Computed values

AlN (aluminum nitride), substitutional Hf impurity at the Al site neighboring a H interstitial defect, charge -1, spin 1/2, about C1 symmetry, nucleus: Al with 4 N at 1.87 to 1.92 Å, 2.97 Å from the atom with the most spin; HSE06 (remark: the isotropic part lacks core polarization); ²⁷Al Fermi contact coupling A_iso: 11.0 MHz; b(²⁷Al) = (A∥ − A_iso)/2: 7.93 MHz
α-alumina (R-3c, #167), substitutional Ca impurity at the Al site neighboring a substitutional Zr impurity at the Al site, charge -1, spin 1/2, about C3 symmetry, nucleus: Al with 6 O at 1.84 to 2.01 Å, 3.53 Å from the atom with the most spin, mean of 3 alike; r2SCAN on HSE06 geometries (remark: the isotropic part lacks core polarization); ²⁷Al Fermi contact coupling A_iso: 3.46 MHz; b(²⁷Al) = (A∥ − A_iso)/2: 0.59 MHz